First-principles data

compound; case; theory; remark; initial-state In 1s core-level binding energy shift relative to the In average in the defect-free film [eV]; In 1s binding energy shift in the initial-state approximation, relative to the same atom without the defect [eV]
InGaZnO4 quenched into the amorphous state at 3 K ps⁻¹; "In atom (bonded to 5 O; 2.57 Å from the defect) at an O vacancy (charge +2; the missing O was bonded to 2 In and 1 Ga; nearest metals In at 2.5 Å, In at 2.6 Å, Ga at 2.6 Å, Ga at 3.2 Å and Zn at 3.2 Å)"; r²SCAN; "not checked against measurements; a learned potential made the glass; without the cell's charged background, about 0.2 eV higher per unit of positive charge; with the core hole its sign may differ"; 0.29; 0.30